First-principles data

| compound | symmetry | theory | V/N [A^3/atom] |
|---|---|---|---|
| tetragonal NiPtW | I4mm, no. 107 | r2SCAN+rVV10 | 14 |